Computed values

Crystal	Symmetry	System	Theory	Remark	Result
Ti2N	P42/mnm	Ge in solid solution, rich limits set by the pure elements or spontaneous vacancies, ignoring other compounds	optB86b-vdW on r²SCAN geometries	not checked against measurements; a lower, disordered structure isn't counted; this route is in doubt	activation energy for interstitial diffusion at equilibrium under Ti-rich conditions, referenced to the most stable site 1.74 eV; activation energy for interstitial diffusion at equilibrium under N-rich conditions, referenced to the most stable site 2.16 eV
TiN	Fm-3m	dissolved Ni, rich limits set by the pure elements or spontaneous vacancies, ignoring other compounds	optB86b-vdW on r²SCAN geometries	not checked against measurements	activation energy for interstitial diffusion at equilibrium under Ti-rich conditions, referenced to the most stable site 4.83 eV; activation energy for interstitial diffusion at equilibrium under N-rich conditions, referenced to the most stable site 5.90 eV
WC	P-6m2	Ni in solid solution, rich limits set by the pure elements or spontaneous vacancies, ignoring other compounds	PBEsol on r²SCAN geometries	not checked against measurements	activation energy for interstitial diffusion at equilibrium under W-rich conditions, referenced to the most stable site 5.60 eV; activation energy for interstitial diffusion at equilibrium under C-rich conditions, referenced to the most stable site 6.09 eV
Nb4N3	I4/mmm	dissolved Ru, rich limits set by the pure elements or spontaneous vacancies, ignoring other compounds	r²SCAN	not checked against measurements	activation energy for interstitial diffusion at equilibrium under Nb-rich conditions, referenced to the most stable site 6.16 eV; activation energy for interstitial diffusion at equilibrium under N-rich conditions, referenced to the most stable site 7.79 eV
MoSi2	I4/mmm	Au in solid solution, rich limits set by the pure elements or spontaneous vacancies, ignoring other compounds	RPBE on r²SCAN geometries	not checked against measurements; may not be converged with the cell's size; this route is in doubt	activation energy for interstitial diffusion at equilibrium under Mo-rich conditions, referenced to the most stable site 5.06 eV; activation energy for interstitial diffusion at equilibrium under Si-rich conditions, referenced to the most stable site 4.53 eV
Nb2N	P-31m	Mo in solid solution, rich limits set by the pure elements or spontaneous vacancies, ignoring other compounds	PBEsol on r²SCAN geometries	not checked against measurements; a lower, disordered structure isn't counted; this route is in doubt	activation energy for interstitial diffusion at equilibrium under Nb-rich conditions, referenced to the most stable site 7.01 eV; activation energy for interstitial diffusion at equilibrium under N-rich conditions, referenced to the most stable site 8.61 eV
Hf	P63/mmc	Co in solid solution	optB86b-vdW on r²SCAN geometries	the same calculation in r2SCAN missed its lab check; this route is in doubt	activation energy for interstitial diffusion at equilibrium, referenced to the most stable site 0.59 eV
Ti5Si3	P63/mcm	Cu in solid solution, rich limits set by the pure elements or spontaneous vacancies, ignoring other compounds	optB86b-vdW on r²SCAN geometries	not checked against measurements	activation energy for interstitial diffusion at equilibrium under Ti-rich conditions, referenced to the most stable site 1.34 eV; activation energy for interstitial diffusion at equilibrium under Si-rich conditions, referenced to the most stable site 0.96 eV